Computed values

* Ti6Cd2P in #189: r²SCAN electronic DOS in a window of about ±0.4 eV centered on the Fermi energy 1.237 states/eV per atom
* Li2PtAl in F-43m: HSE06 electronic DOS in a window of about ±0.2 eV centered on the Fermi energy 0.297 states/eV per atom, mean Fermi speed 10.01 10⁵ m/s
* SrPbSe2 in #123: PBEsol elastic stiffness c13 14.51 GPa, elastic stiffness c33 122.0 GPa, elastic stiffness c44 15.28 GPa, ν (Hill average) 0.269, polycrystalline longitudinal sound velocity 3.646 km/s, S-wave velocity of the polycrystalline material 2.050 km/s
* (11-20) RhPt2Ga2 surface in #164, 8.2 Å slab: PET-OMat-S (machine-learned potential) surface formation energy 1.4 J/m²
* Ca3PdGa3Sn2 in #189: PBEsol electronic DOS in a window of about ±0.4 eV centered on the Fermi energy 0.389 states/eV per atom
* AgSn2Sb in #166, Bi substituting for Sn, sublattice concentration 1/14: PBEsol ΔE_sub 0.1 eV
* Y4SiPTe2 in #10: TM electronic DOS in a window of about ±0.4 eV centered on the Fermi energy 0.276 states/eV per atom
* Au5Ag5Al2 in C2/m, Ni substituting for Al, 1 in 6: r²SCAN electronic DOS in a window of about ±0.4 eV centered on the Fermi energy 0.291 states/eV per atom
* 2H-MoSSe: PET-OMat-S+D3(BJ) (machine-learned potential) cell volume per atom 18 A^3/atom
* Sc2InAlN4 in #123: PBEsol (remark: without LO-TO splitting) highest optical phonon frequency at Γ 740 cm^-1
* Ga2AlB2P5 in #8, Ge substituting for Ga (site 2 of 2), sublattice concentration 1/10: HSE06 calculated largest spacing between adjacent energy levels near the Fermi level 1.301 eV, calculated E_gap (HOMO-LUMO) 0.000 eV
* Co3Ag2Al in C2/m, (100) surface, 8.1 Å film: WC electronic DOS in a window of about ±0.2 eV centered on the Fermi energy 1.011 states/eV per atom, spin polarization ratio near the Fermi energy -64.23 %, largest single-site spin moment (m_max) 1.686 μB